DFT results

| formula | symmetry | theory | result |
|---|---|---|---|
| CdPbSSe | P-6m2 | LDA | lowest optical-branch frequency at the BZ center (negative for an imaginary mode) 32.37 cm-1 |
| Zn₂ScNO₂ | Cmc2₁ | PBEsol | lowest optical-branch frequency at the BZ center (negative for an imaginary mode) 116.5 cm-1; orientationally averaged electronic relative permittivity ε_r,∞ 5.189; isotropically averaged refractive index n(λ → ∞) 2.278 |